Simulation summary

RuNiGe2 (P4/mmm), (110) surface, 8.6 Å film / GGA-PBE / mean distance to the nearest neighbour 2.529 Å / distance between the film's outermost nuclei 6.755 Å / shortest distance between two atoms 2.439 Å
PbSiGe₂(112̄0) (R3m, #160), 6.3 Å thick / GGA-PBEsol / mean distance to the nearest neighbour 2.525 Å / distance between the film's outermost nuclei 5.119 Å / shortest distance between two atoms 2.431 Å
B₂Te₅(100) (I4/m, #87), 8.0 Å thick / GGA-PBE / mean distance to the nearest neighbour 2.347 Å / distance between the film's outermost nuclei 6.469 Å / shortest distance between two atoms 2.248 Å
Pt₂CdZn, (110) slab, roughly 8 Å in thickness, outermost Cd sites occupied by In / GGA-PBEsol / mean distance to the nearest neighbour 2.656 Å / height between the outermost atoms 6.712 Å / distance from a replaced site to the nearest atom of the rest of the film 2.848 Å